Calculated properties

At the HISS level, a Si dangling bond back-bonded to three O atoms near the Si(001)/SiO₂ interface, model 3 (3.6 Å into the amorphous SiO2 from interface 2, total charge 0, reaction: Si• + H2 → Si-H + H) (remark: one path at one site in one model; the same calculation in HSE06 missed its lab check) shows an energy of the initial state relative to the neutral dangling bond alone and H2 in the gas of 0.01 eV, an energy of the transition state relative to the neutral dangling bond alone and H2 in the gas of 0.48 eV, an energy of the final state relative to the neutral dangling bond alone and H2 in the gas of 0.24 eV and a reaction energy from separated reactants to separated products of 0.22 eV.